r²SCAN+rVV10 predicts that Y4SiSbTe2 (space group #10) has a field gradient Vzz (Si) of 0.33 ×10²¹ V/m², a field gradient's asymmetry (Si) of 0.39, a field gradient Vzz (Sb) of 1.39 ×10²¹ V/m², a field gradient's asymmetry (Sb) of 0.14, a quadrupole coupling size (Sb) of 18.2 MHz and a highest NQR line (Sb) of 5.45 MHz.
r²SCAN+rVV10 predicts that KTlWS4 (space group P21/m) has a field gradient Vzz (W) of 4.46 ×10²¹ V/m² and a field gradient's asymmetry (W) of 0.22.
r²SCAN gives Mg2CrRh3 (space group #65) a field gradient Vzz (Cr) of -0.53 ×10²¹ V/m², a field gradient's asymmetry (Cr) of 0.65, a quadrupole coupling size (Cr) of 1.93 MHz and a highest NQR line (Cr) of 1.03 MHz.
r²SCAN predicts that Bi12ZnO20 (space group #197) has a field gradient Vzz (Bi) of -63.5 ×10²¹ V/m², a field gradient's asymmetry (Bi) of 0.18, a quadrupole coupling size (Bi) of 648 MHz, a highest NQR line (Bi) of 108 MHz and a field gradient Vzz (Zn) of 0.00 ×10²¹ V/m².
r²SCAN predicts that MgAl3SiO6(BO3) (space group #62) has a field gradient Vzz (Mg) of 0.68 ×10²¹ V/m², a field gradient's asymmetry (Mg) of 0.84, a quadrupole coupling size (Mg) of 3.29 MHz, a highest NQR line (Mg) of 0.892 MHz, a field gradient Vzz (Si) of 0.75 ×10²¹ V/m² and a field gradient's asymmetry (Si) of 0.80.
r²SCAN gives BaMoN3 (space group C2/m) a field gradient Vzz (Ba) of -10.3 ×10²¹ V/m², a field gradient's asymmetry (Ba) of 0.89, a quadrupole coupling size (Ba) of 58.8 MHz, a highest NQR line (Ba) of 33.0 MHz, a field gradient Vzz (Mo) of -10.8 ×10²¹ V/m² and a field gradient's asymmetry (Mo) of 0.68.
r²SCAN gives TiVGaC (space group #164) a field gradient Vzz (Ti) of 2.69 ×10²¹ V/m², a field gradient's asymmetry (Ti) of 0.00, a quadrupole coupling size (Ti) of 16.0 MHz, a highest NQR line (Ti) of 3.44 MHz, a field gradient Vzz (V) of -0.28 ×10²¹ V/m² and a field gradient's asymmetry (V) of 0.00.
r²SCAN predicts that FeCo2Ir (space group #123) has a field gradient Vzz (Fe) of 2.17 ×10²¹ V/m², a field gradient's asymmetry (Fe) of 0.00, a field gradient Vzz (Co) of 2.95 ×10²¹ V/m², a field gradient's asymmetry (Co) of 0.65, a quadrupole coupling size (Co) of 29.9 MHz and a highest NQR line (Co) of 6.13 MHz.
r²SCAN predicts that Nb2MoCr (space group #74) has a field gradient Vzz (Mo) of 2.84 ×10²¹ V/m², a field gradient's asymmetry (Mo) of 0.43, a quadrupole coupling size (Mo) of 1.51 MHz, a highest NQR line (Mo) of 0.439 MHz, a field gradient Vzz (Cr) of -0.36 ×10²¹ V/m² and a field gradient's asymmetry (Cr) of 0.12.
r²SCAN gives TiCuSb (space group I4/mmm) a field gradient Vzz (Ti) of -2.15 ×10²¹ V/m², a field gradient's asymmetry (Ti) of 0.00, a quadrupole coupling size (Ti) of 12.9 MHz, a highest NQR line (Ti) of 2.76 MHz, a field gradient Vzz (Cu) of -2.73 ×10²¹ V/m² and a field gradient's asymmetry (Cu) of 0.38.
r²SCAN gives NaScB14 (space group #74) a field gradient Vzz (Na) of 1.18 ×10²¹ V/m², a field gradient's asymmetry (Na) of 0.53, a quadrupole coupling size (Na) of 2.97 MHz, a highest NQR line (Na) of 1.56 MHz, a field gradient Vzz (Sc) of -9.21 ×10²¹ V/m² and a field gradient's asymmetry (Sc) of 0.85.
r²SCAN+rVV10 gives C30H18CuN2O8Re2S10 (space group #2) a field gradient Vzz (N) of -3.93 ×10²¹ V/m², a field gradient's asymmetry (N) of 0.85, a quadrupole coupling size (N) of 1.94 MHz, a highest NQR line (N) of 1.87 MHz, a field gradient Vzz (Cu) of -12.2 ×10²¹ V/m² and a field gradient's asymmetry (Cu) of 0.25.